Formula & Case & Functional & Closest Cu-Ni separation at the solute atom [Å] & Closest Cu-Al separation at the solute atom [Å] & net Bader charge of the Cu solute [e] & V$_{Vor}$(Cu solute) [Å^3] \\
\hline
Cu-for-Ni substitution at the Σ9 (221)[1-10] STGB of CsCl-type NiAl & most stable site, solute coverage of 1 atom per 0.74 nm² & r2SCAN & 2.39 & 2.43 & -1.25 & 11.8 \\